First-principles data

1. interstitial O near the interface of orthorhombic HfO2(100) on amorphous SiO2, 1.2 Å into the amorphous SiO2 from interface 1, bonded to 2 O at charge +2, bonded to 1 Hf + 1 Si at charge -2: TASK (remark: one site in one model; a metastable level in HSE06; not converged with the cell's size; the same calculation in HSE06 missed its lab check) trap energy above the o-HfO2 valence band maximum, -1/-2 transition 2.16 eV